First-principles data

Task: estimate the ensemble Monte Carlo (on r²SCAN's valleys corrected by HSE06) result for LiAl$_{2}$AsSe$_{2}$ (space group I$\bar{4}$m2, no. 119) (bands: hse06, direction: fastest, kelvin: 300, field: 100, length: 50).
Answer: maximum electron drift velocity 1.58 10⁷ cm/s, field E at which electron v$_{d}$ reaches 90% of v$_{max}$ 68 kV/cm, electron drift velocity reduction from E$_{peak}$ to 2E_peak 19 %, electron drift velocity v$_{d}$ at E = 100 kV/cm 1.57 10⁷ cm/s, mean electron energy ⟨E⟩ (F = 100 kV/cm) 0.191 eV and mean electron velocity over the first 50 nm of travel (E = 100 kV/cm) 1.60 10⁷ cm/s

Q: What does ensemble Monte Carlo (on r²SCAN's valleys corrected by HSE06) give for LiCuIn$_{2}$Te$_{4}$ (space group I$\bar{4}$, no. 82) (bands: hse06, direction: fastest, kelvin: 300, field: 100, length: 50)?
A: The maximum electron drift velocity is 0.96 10⁷ cm/s, the field E at which electron v$_{d}$ reaches 90% of v$_{max}$ is 9.0 kV/cm, the electron drift velocity reduction from E$_{peak}$ to 2E_peak is 15 %, the electron drift velocity v$_{d}$ at E = 100 kV/cm is 0.49 10⁷ cm/s, the mean electron energy ⟨E⟩ (F = 100 kV/cm) is 0.437 eV and the mean electron velocity over the first 50 nm of travel (E = 100 kV/cm) is 1.85 10⁷ cm/s.

Task: estimate the ensemble Monte Carlo (on r²SCAN's valleys corrected by HSE06) result for BeAl2SiAs4 (space group I-42m) (bands: hse06, direction: fastest, kelvin: 300, field: 100, length: 50).
Answer: maximum electron drift velocity 0.98 10⁷ cm/s, field E at which electron v$_{d}$ reaches 90% of v$_{max}$ 48 kV/cm, electron drift velocity reduction from E$_{peak}$ to 2E_peak 7 %, electron drift velocity v$_{d}$ at E = 100 kV/cm 0.97 10⁷ cm/s, mean electron energy ⟨E⟩ (F = 100 kV/cm) 0.174 eV and mean electron velocity over the first 50 nm of travel (E = 100 kV/cm) 1.08 10⁷ cm/s

Task: estimate the ensemble Monte Carlo (on r²SCAN's valleys corrected by HSE06) result for AgCdSbSe$_{4}$ (space group I$\bar{4}$, no. 82) (bands: hse06, direction: fastest, kelvin: 300, field: 100, length: 50).
Answer: maximum electron drift velocity 1.08 10⁷ cm/s, field E at which electron v$_{d}$ reaches 90% of v$_{max}$ 11 kV/cm, threshold field E$_{th}$ for peak electron velocity 15 kV/cm, electron drift velocity reduction from E$_{peak}$ to 2E_peak 27 %, electron drift velocity v$_{d}$ at E = 100 kV/cm 0.44 10⁷ cm/s and mean electron energy ⟨E⟩ (F = 100 kV/cm) 0.453 eV

Q: What does ensemble Monte Carlo (on r²SCAN's valleys corrected by HSE06) give for AgMgBe2AlTe5 (space group P1) (bands: hse06, direction: fastest, kelvin: 300, field: 100, length: 50)?
A: The maximum electron drift velocity is 0.86 10⁷ cm/s, the field E at which electron v$_{d}$ reaches 90% of v$_{max}$ is 100 kV/cm, the electron drift velocity reduction from E$_{peak}$ to 2E_peak is 14 %, the electron drift velocity v$_{d}$ at E = 100 kV/cm is 0.77 10⁷ cm/s, the mean electron energy ⟨E⟩ (F = 100 kV/cm) is 0.076 eV and the mean electron velocity over the first 50 nm of travel (E = 100 kV/cm) is 0.76 10⁷ cm/s.

Q: What does ensemble Monte Carlo (on r²SCAN's valleys corrected by HSE06) give for ordered Hg$_{0.5}$Zn$_{0.5}$S (space group R3m, no. 160) (bands: hse06, direction: fastest, kelvin: 300, field: 100, length: 50)?
A: The maximum electron drift velocity is 1.99 10⁷ cm/s, the field E at which electron v$_{d}$ reaches 90% of v$_{max}$ is 34 kV/cm, the threshold field E$_{th}$ for peak electron velocity is 44 kV/cm, the electron drift velocity reduction from E$_{peak}$ to 2E_peak is 33 %, the electron drift velocity v$_{d}$ at E = 100 kV/cm is 1.23 10⁷ cm/s and the mean electron energy ⟨E⟩ (F = 100 kV/cm) is 1.146 eV.